Crystal & System & Theory & Remark & Result \\
\hline
saddle point for the gas-phase Ti(CH3)Cl3 + SiH(CH3)3 → TiHCl3 + Si(CH3)4 ligand-exchange reaction & singlet path & ωB97X-D3(BJ) & - & incipient Si–C bond distance 2.27 Å; Mayer bond order (MBO) of the Si–C bond being formed 0.46 \\
Si(100)-(2×1), with one OH and one H on each dimer, and every OH on the same side of the row & band of the rock of CH3 bonded to C (mixed with the rock of CH3 bonded to N; the highest in wavenumber of 3 such; 2 modes per cell) at the reacting site after the step O-H* + Hf(NEtMe)4 → O-Hf(NEtMe)3* + HNEtMe, 1.2 nm² cell & r2SCAN+rVV10 & the product may have lower forms & harmonic band position averaged over modes with intensities as weights 1101 cm⁻¹ \\
amorphous indium gallium zinc oxide with an atomic ratio of In:Ga:Zn = 3:1:1 & O atom (bonded to 3 In; 3.61 Å from the defect) at an O vacancy holding two H (charge +2; as one H on metal and a hydroxyl; the missing O was bonded to 3 In and 1 Zn; nearest metals In at 2.1 Å, In at 2.2 Å, Zn at 2.7 Å, In at 2.7 Å and Zn at 2.9 Å) & HSE06 on r2SCAN geometries & such values missed their lab check; a learned potential made the glass & ¹⁷O quadrupole coupling constant (C_Q) 6.14 MHz \\
decomposition of surface-bound IrCl3 to surface-bound IrCl2 and Cl on Ir(111) with 9.7 coadsorbed O atoms per nm² & 1.03 nm² cell & rev-vdW-DF2 & this method missed its lab check on clean surfaces' barriers; the layer rearranges into a higher form than its reference, and a lower one may exist; the search may have missed a lower arrangement of the layer & ETS − EIS, with the adsorbed reactant as initial state 0.55 eV; apparent activation barrier, referenced to the gas-phase reactant -2.20 eV; transition-state energy relative to that on the clean surface, both referenced to the gas phase 2.13 eV \\